1. GeN<sub>4</sub>Si<sub>2</sub> (No. 6), V<sub>N</sub><sup>0</sup> center (site 8 of 8), supercell of 28 atoms: PBEsol (remark: doubtful) total spin magnetic moment of the cell 0.439 μ_B, largest on-site spin moment 0.121 μ_B
2. GeSi7 (R3), Al substituting for Si (site 1 of 3), under -1.5% of biaxial strain in the (0001) plane ({111} on the underlying cubic axes), 1 in 28: PBE density of states N(E) averaged over approximately E<sub>F</sub> ± 0.4 eV 0.137 states/eV per atom
3. h-MgO (P63/mmc), (11-20) surface, 10.5 Å film: HSE06@PBE calculated lowest direct band-gap energy E<sub>dir</sub> 4.632 eV; vs observed: bulk MgO (Fm-3m): band gap 7.83 eV
4. rhombohedral antimony selenide, 2D form, 2 layers thick: r²SCAN+rVV10 electron affinity χ 4.87 eV; vs observed: Sb2Se3 (Pnma): electron affinity 4.15 eV
5. In4GaAlN6 (P3m1), neutral N vacancy (site 6 of 6), 36-atom cell: PBEsol (remark: doubtful) total spin magnetic moment of the cell 0.119 μ_B, largest on-site spin moment 0.010 μ_B
6. tetragonal zirconia(1 0 0), slab thickness = 9.1 Å: vdW-DF-cx calculated lowest direct band-gap energy E<sub>dir</sub> 3.035 eV; vs observed: ZrO2 (tetragonal, P42/nmc): smallest direct gap 5.87 eV (film, nanostructure, 5 nm layers in Al2O3 nanolaminate, Al2O3 absorption subtracted, optical transmission and reflection)
7. Co<sub>4</sub>Cu<sub>5</sub>NiPt<sub>2</sub> (No. 25): r²SCAN density of states N(E) averaged over approximately E<sub>F</sub> ± 0.4 eV 0.750 states/eV per atom, spin polarization near the Fermi level -56.36 %, largest on-site spin moment 2.059 μ_B
8. Cd3HgSe4 (P-43m), neutral Cd-on-Hg antisite, 32-atom cell: PBEsol calculated electronic gap between occupied and empty levels 0.167 eV